clean (0001) surface of ruthenium, reaction Ru(EtCp)2 → C14H17Ru* + H* (by C-H scission; Ru(EtCp)2 = bis(ethylcyclopentadienyl)ruthenium) at a full inhibitor layer of ethanol (bound by EtOH → C2H5O* + ½ H2; 5.7 per nm²), less one molecule per cell,, cell footprint 1.57 nm²; r²SCAN+rVV10 (remark: an unconfirmed saddle; the inhibitors move aside, over an unknown barrier); reacting C-H distance at the transition state: 1.52 Å; reacting H-Ru distance at the transition state: 1.71 Å; reacting C-Ru distance at the transition state: 2.13 Å
clean (110) surface of tungsten, reaction HfCp(NMe2)3 → C11H22HfN3* + H* (by C-H scission; HfCp(NMe2)3 = (cyclopentadienyl)tris(dimethylamido)hafnium) at a full inhibitor layer of hexafluoroacetylacetone (enol) (bound by Hhfac → C5HO2F6* + ½ H2; 2.0 per nm²), cell footprint 1.48 nm²; r²SCAN+rVV10; reacting C-H distance at the transition state: 1.60 Å; reacting H-W distance at the transition state: 1.86 Å; reacting C-W distance at the transition state: 2.50 Å